isolated slab with 6 metal-atom layers built from bulk ferroelectric Pca21 HfO₂ in the (010) orientation, polar axis c, 2×1 cell, bare, doped with 2 Gd for Hf and 1 O vacancy per 53 Å² cell, dopants in the second cation layer at the face with the higher vacuum level before doping by PBEsol on r2SCAN+rVV10 geometries (remark: the same calculation in r2SCAN+rVV10 missed its lab check; includes the doped film's leaving its phase with the dopants in the middle) -> dopant segregation energy relative to the middle of the slab (negative = favorable) 0.117 eV per Gd